Nb4Ga3Al (space group Pmm2) was studied in PBEsol, where its frequency of the lowest Γ-point optical mode (negative values denote imaginary frequencies) equals 55.51 cm-1.

Within PET-OMat-S (machine-learned potential), Hf3Si2O10 (space group R-3m) is found to have a frequency of the lowest Γ-point optical mode (negative values denote imaginary frequencies) of -301.1 cm-1.